DFT results

1. TiCoTeO6 (#163): r2SCAN+U mean spins with what they induce (Co) 3 μB
2. Co2CeCl8 (#15): r2SCAN+U+rVV10 mean spins with what they induce (Co) 3 μB
3. La2Cr2Ge2N (C2/m): r2SCAN meta-GGA (remark: With all its spins parallel, the crystal lies 131 meV per spin above this order in r2SCAN, which is far less than in the model. So its spins don't follow the model, and none of these values can be relied on) mean spins with what they induce (Cr) 2.89 μB
4. MgTi2FeIr2Al2 (P-4m2): r2SCAN meta-GGA mean spins with what they induce (Fe) 1.86 μB
5. Cu6Pt5Ni (#71): r2SCAN meta-GGA mean spins with what they induce (Ni) 1.09 μB
6. MoTaSr2O6 (#225): r2SCAN meta-GGA mean spins with what they induce (Mo) 2.78 μB
7. CuMg6ZnO8 (P4/mmm): r2SCAN+U mean spins with what they induce (Cu) 1 μB
8. Mn2FeAlO6 (P1): r2SCAN meta-GGA mean spins with what they induce (Fe) 4.75 μB